Computed values

At the r2SCAN+U level, Li4CrMoO6 in C2 shows a density-of-states mass of conduction electrons of 9.4 m_0, a Nc at room temperature of 7.2e+20 cm⁻³, a ΔE to next CB (same spin) of 0.07 eV, an effective mass of a hole (m*h) of 18 m_0, a m*_DOS,h of 21 m_0 and a VB effective density of states at room temperature of 2.5e+21 cm⁻³.
According to DFT-r2SCAN, Zr2Ir3Si5 in Ibam has a plasma energy of 2.51 eV, a root mean square (RMS) electron velocity on the Fermi surface of 4.12 ×10⁵ m/s, a resistivity–mean free path product (ρλ) of 34.9 ×10⁻¹⁶ Ω m², a min. plasma freq. of 1.78 eV, a max. plasma freq. of 3.22 eV and a product of bulk resistivity and mean free path (ρ0λ) along the optimal axis of 22.8 ×10⁻¹⁶ Ω m².
According to r2SCAN+rVV10, Sn(HF2)F3 in C2/c has a density-of-states mass of conduction electrons of 0.67 m_0, a Nc at room temperature of 1.4e+19 cm⁻³, an energy separation to the next conduction band of 2.48 eV, an effective mass of a hole (m*h) of 10 m_0, a m*_DOS,h of 15 m_0 and a VB effective density of states at room temperature of 1.4e+21 cm⁻³.
At the DFT-r2SCAN level, Sr3Pt4As4 in Immm shows an occupation n_5d per Pt atom of 9.1, a Pt 5d-band center vs. EF (occupied states) of -3.44 eV, an occupation n_4s per As atom of 1.7, an As 4s-band center vs. EF (occupied states) of -11.42 eV, an occupation n_4p per As atom of 3.9 and an As 4p-band center vs. EF (occupied states) of -3.74 eV.
At the DFT-r2SCAN level, Rb2Na3ReO6 in C2/m shows a me* (6° from [101]) of 1.1 m_0, a b-axis electron effective mass of 2.5 m_0 and a me* along [10−1] of 4.3 m_0.
At the DFT-r2SCAN level, Zr10CoSb5 in I422 shows a ⟨V_Bader⟩(Zr) of 17.7 Å³, a ⟨V_Bader⟩(Co) of 20.1 Å³ and a ⟨V_Bader⟩(Sb) of 29.8 Å³.
According to DFT-r2SCAN, BaTm6Ge7O24 in P21/m has a ΔEf of -2.85 eV/atom.
According to r2SCAN+U shifted to the HSE06 gap, Ba2VO4 in P2_1/c has a principal index of refraction at λ = 589 nm with vibration direction 12° from c of 1.96, a n (λ = 589 nm, E at 16° to a) of 1.98 and a nb(589 nm) of 1.99.
According to DFT-r2SCAN, Ti3NiPd2 in Cmmm has an occupation n_3d per Ti atom of 2.9, a Ti 3d-band center vs. EF (occupied states) of -1.85 eV, an occupation n_3d per Ni atom of 8.8, a Ni 3d-band center vs. EF (occupied states) of -2.26 eV, an occupation n_4d per Pd atom of 9.2 and a Pd 4d-band center vs. EF (occupied states) of -3.93 eV.
According to r2SCAN+rVV10, La3AgO in Pnma has a calculated band gap of 0.00 eV.
At the DFT-r2SCAN level, CrPd9Sb2 in P4/mmm shows an occupation n_3d per Cr atom of 4.8, a Cr 3d-band center vs. EF (occupied states) of -1.53 eV, an occupation n_4d per Pd atom of 9.4, a Pd 4d-band center vs. EF (occupied states) of -2.85 eV, an occupation n_5s per Sb atom of 1.6 and a Sb 5s-band center vs. EF (occupied states) of -9.93 eV.
At the DFT-r2SCAN level, Au5Zn3 in Immm shows a ⟨V_Bader⟩(Au) of 19.0 Å³ and a ⟨V_Bader⟩(Zn) of 11.5 Å³.
According to r2SCAN+U, BaMnTcO6 in P312 has a net magnetization of 0.00 μ_B/atom.
According to DFT-r2SCAN, Ca2Ni3 in Cmce has a shear modulus of 33.8 GPa, a Young's modulus of 88.2 GPa, a negative ratio of transverse to axial strain of 0.31, a crystallographic density Dx of 4.80 g cm⁻³, a bulk modulus of elasticity of 74.9 GPa and a universal anisotropy index A^U of 0.33.
According to DFT-r2SCAN, K2Mg3AcF12 in R-3m has a ΔEf of -3.55 eV/atom.
At the DFT-r2SCAN level, Mg3Zr in Pm-3m shows a net magnetization of 0.00 μ_B/atom.
At the DFT-r2SCAN level, YMo6Se8 in R-3 shows a density of electronic states at εF of 0.50 per eV per atom.
At the DFT-r2SCAN level, Ca2Pd4ZnSi3 in P-4m2 shows a reflectance at a wavelength of 450 nm of 57 %, a reflectance at a wavelength of 550 nm of 63 %, a reflectance at a wavelength of 633 nm of 68 % and a reflectance at a wavelength of 650 nm of 68 %.
At the DFT-r2SCAN level, CaGa2O4 in Pna2_1 shows a bulk modulus K of 88 GPa.
At the DFT-r2SCAN level, Nb3Ag in Cmmm shows an elastic tensor component C44 of 36.5 GPa, an elastic tensor component C55 of 72.7 GPa and an elastic tensor component C66 of 37.7 GPa.
According to DFT-r2SCAN, Y2GeO4(CO3) in P-1 has a me* (14° from [11−1]) of 0.55 m_0, an effective electron mass at 18° to the b* axis of 0.69 m_0 and a me* (17° from [101]) of 0.86 m_0.
At the DFT-r2SCAN level, SrIr2Al10 in Cmcm (remark: metallic, and in good metals electrons carry most of the heat) shows a K/μ of 1.43, a longitudinal wave speed cL of 6.34 km s⁻¹, a shear-wave speed cs of 3.82 km s⁻¹, an average sound velocity of 4.22 km s⁻¹, a ΘD of 493 K and a κ_min of 1.2 W m-1 K-1.
At the r2SCAN+rVV10 shifted to the HSE06 gap level, BaCuBr4 in I-4m2 shows a static refractive index n(0) of 1.91, an ion-clamped dielectric constant of 3.67, a real part of the complex refractive index at 589 nm of 2.44, an optical anisotropy Δn in the long-wavelength limit of 0.349, an optical anisotropy Δn (589 nm) of 1.032 and a direct-transition absorption onset at α = 1 × 10⁴ cm⁻¹ of 2.22 eV.
According to DFT-r2SCAN, Ag2Al3 in P1 has a plasma energy of 7.08 eV, a root mean square (RMS) electron velocity on the Fermi surface of 9.81 ×10⁵ m/s, a resistivity–mean free path product (ρλ) of 10.2 ×10⁻¹⁶ Ω m², a min. plasma freq. of 6.70 eV, a max. plasma freq. of 7.32 eV and a product of bulk resistivity and mean free path (ρ0λ) along the optimal axis of 9.56 ×10⁻¹⁶ Ω m².